{"formula": "ordered ZnSe0.25Te0.75", "sg": "No. 215", "case": "substitutional arsenic on the selenium site (As_Se), 1 in 4", "xc": "WC", "remark": "doubtful", "ΔE_sub [eV]": 1.5}
{"formula": "Hf2Co12Si7", "sg": "P-6", "case": "Pt substituting for Co (4-fold site), 1 in 24", "xc": "GGA-PBEsol", "ΔE_sub [eV]": -0.1}
{"formula": "ordered ZnS0.75Se0.25", "sg": "No. 186", "case": "substitutional phosphorus on the selenium site (P_Se), 1 in 6", "xc": "r²SCAN", "ΔE_sub [eV]": 2.0}
{"formula": "LaSbP2", "sg": "No. 8", "case": "substitutional barium on the lanthanum site (Ba_La), 1 in 9", "xc": "r2SCAN+rVV10", "ΔE_sub [eV]": 1.8}
{"formula": "CaLaGaSi", "sg": "Amm2", "case": "Sn substituting for Si, 1 in 7", "xc": "SevenNet-l3i5 (machine-learned potential)", "ΔE_sub [eV]": -0.2}
{"formula": "Sn2CN2O", "sg": "No. 56", "case": "substitutional bromine on the oxygen site (Br_O), 1 in 8", "xc": "LDA", "remark": "doubtful: it includes the strain energy of another functional's geometry", "ΔE_sub [eV]": 4.2}
{"formula": "InCo4Se8", "sg": "No. 119", "case": "substitutional tellurium on the selenium site (Te_Se) (3-fold site), 1 in 16", "xc": "PET-OMAD-S (machine-learned potential)", "ΔE_sub [eV]": 0.3}
{"formula": "ordered Mg0.125Zn0.875S0.625Se0.375", "sg": "No. 8", "case": "substitutional bromine on the sulfur site (Br_S) (site 3 of 5), 1 in 10", "xc": "HSE", "remark": "doubtful: it includes the strain energy of another functional's geometry", "ΔE_sub [eV]": 2.2}
{"formula": "InPt2Mg", "sg": "No. 123", "case": "substitutional silver on the platinum site (Ag_Pt), 1 in 16", "xc": "optB88-vdW", "remark": "doubtful: it includes the strain energy of another functional's geometry", "ΔE_sub [eV]": 1.3}
{"formula": "L21 AlCo2Ta", "case": "substitutional manganese on the tantalum site (Mn_Ta), 1 in 8", "xc": "r²SCAN", "ΔE_sub [eV]": 0.5}
{"formula": "Hf3Ru4Al", "sg": "R-3m", "case": "W substituting for Hf (14-fold site), 1 in 12", "xc": "HSE", "ΔE_sub [eV]": 1.2}
{"formula": "ordered Ba0.5Ca0.5NiSi", "sg": "No. 99", "case": "substitutional lutetium on the barium site (Lu_Ba), 1 in 4", "xc": "GGA-PBEsol", "ΔE_sub [eV]": -0.3}
{"formula": "Bi2Se3O10", "sg": "No. 15", "case": "substitutional arsenic on the selenium site (As_Se) (3-fold site), 1 in 6", "xc": "AM05", "remark": "doubtful: it includes the strain energy of another functional's geometry", "ΔE_sub [eV]": 0.0}
{"formula": "Nb2TaGe2", "sg": "No. 127", "case": "substitutional indium on the germanium site (In_Ge), 1 in 12", "xc": "r2SCAN+SOC", "remark": "doubtful: it includes the strain energy of another functional's geometry", "ΔE_sub [eV]": 1.6}
{"formula": "Cd7SSe2Te4", "sg": "No. 8", "case": "substitutional manganese on the cadmium site (Mn_Cd) (site 4 of 7), 1 in 14", "xc": "r²SCAN", "ΔE_sub [eV]": -0.3}
{"formula": "CaSeO3", "sg": "No. 14", "case": "substitutional phosphorus on the oxygen site (P_O) (site 2 of 3), 1 in 24", "xc": "SevenNet-0 (machine-learned potential)", "ΔE_sub [eV]": 4.4}